r²SCAN with HSE06 band edges gives Li_Ge in hexagonal GeO2 (remark: such peaks were too low in GaN) a free-to-bound emission peak (radiative electron capture, initial q = 0) of 1.74 eV.